Calculations on BiCsSeTe (space group R3m) with HSE06 yield a formation energy of -0.8 eV per atom.
Calculations on Co4Sb3AsS4 (space group P1) with PET-OMat-S+D3(BJ) (machine-learned potential) yield a formation energy of -0.5 eV per atom.
Calculations on Sc2N (space group P6_3mc) with LDA yield a formation energy of -1.6 eV per atom.
With r2SCAN, we obtain for InAlAg4Sc6 (space group I4/mmm) a formation energy of -0.4 eV per atom.
With rev-vdW-DF2, we obtain for GaInGe2O7 (space group Imma) (remark: doubtful: it includes the strain energy of another functional's geometry) a formation energy of -1.7 eV per atom.
With PBEsol, we obtain for Ca3NbO4 (space group P2/c) a formation energy of -2.6 eV per atom.
Calculations on NiCuSb (space group P4/nmm) with PBEsol yield a formation energy of -0.1 eV per atom.
Calculations on In2GeF4 (space group I4/mmm) with LDA yield a formation energy of -2.0 eV per atom.
With PBEsol, we obtain for WCrCl6 (space group R-3) (remark: not the ground state) a formation energy of -0.8 eV per atom.
Calculations on RbCs3N6I2 (space group P4) with LDA yield a formation energy of -0.9 eV per atom.
With PBEsol+D3(BJ), we obtain for AgCuLa4Mg6 (space group Fmm2) (remark: doubtful: it includes the strain energy of another functional's geometry) a formation energy of 0.0 eV per atom.
Calculations on tin sesquiselenide (Sn2Se3) (space group R-3m) with mBEEF (remark: doubtful: it includes the strain energy of another functional's geometry) yield a formation energy of -0.3 eV per atom.
With PET-OMat-S (machine-learned potential), we obtain for ZnGePAs (space group R3m) a formation energy of -0.2 eV per atom.
Calculations on ZnCd2SSe2 (space group Imm2) with AM05 yield a formation energy of -0.6 eV per atom.
Calculations on ZnMgGeO4 (space group Cmc2_1) with r2SCAN yield a formation energy of -2.0 eV per atom.
Calculations on CsO2F2 (space group C2/m) with HSE06 (remark: doubtful: it relaxed to a cell whose proportions differ from the given one's by over 8%) yield a formation energy of -0.8 eV per atom.
Calculations on MoRe2S4SeTe (space group Cm) with LDA (remark: doubtful: it includes the strain energy of another functional's geometry) yield a formation energy of -0.6 eV per atom.
With PBEsol, we obtain for LiCsS (space group P-6m2) a formation energy of -1.2 eV per atom.
With r2SCAN, we obtain for Cd2B (space group P-3m1) a formation energy of 0.3 eV per atom.
With r2SCAN+D3(BJ)+SOC, we obtain for AlGa2In2N5 (space group R3m) a formation energy of -0.6 eV per atom.
Calculations on Li2RbAs (space group Fm-3m) with vdW-DF3-opt1 yield a formation energy of -0.4 eV per atom.
Calculations on Ag3AsS4 (space group Pmn21) with r2SCAN+D4 yield a formation energy of -0.2 eV per atom.
With PET-MAD-S 1.6 (machine-learned potential), we obtain for Al3In4P7 (space group R3m) a formation energy of -0.5 eV per atom.
Calculations on Pt2Nb3V3 (space group Pmm2) with PBEsol yield a formation energy of -0.4 eV per atom.
With r2SCAN+SOC, we obtain for Sn2Pb3CdSe4Te2 (space group C2) (remark: doubtful: it includes the strain energy of another functional's geometry) a formation energy of -0.5 eV per atom.
Calculations on Mo3Ti3Ge2Si (space group P-62m) with TPSS yield a formation energy of -0.6 eV per atom.
With HSE06, we obtain for In3NiLa (space group I-4m2) a formation energy of -0.3 eV per atom.
With SevenNet-l3i5 (machine-learned potential), we obtain for KInP2S6 (space group Imm2) a formation energy of -0.5 eV per atom.
With r2SCAN, we obtain for NbCa3N3 (space group Cmcm) a formation energy of -1.2 eV per atom.
With AM05, we obtain for VTa3C2Si2 (space group Pm) (remark: doubtful: it includes the strain energy of another functional's geometry) a formation energy of -0.5 eV per atom.
With HSE06, we obtain for PtVTa2 (space group P4/mmm) a formation energy of -0.4 eV per atom.
With optB88-vdW, we obtain for AgCoS2 (space group C2/m) a formation energy of -0.5 eV per atom.